Simulation summary

adsorbate-free Mo(110), surface Mo atom (bonded to 10 Mo, and to O of the adsorbate; 0.1 Å above the adsorbate-free surface's top heavy atom; one of 4 alike) beside intact adsorbed Ti(OiPr)4, at a coverage of 0.65/nm² | RPBE ΔSCF on r2SCAN+rVV10 geometries (remark: its lab check passed, but had no case like this) | E_B(Mo 3d5/2) (E_F = 0, calibrated to one experimental line) 227.77 eV | Mo 3d5/2 binding energy shift relative to the substrate peak -0.13 eV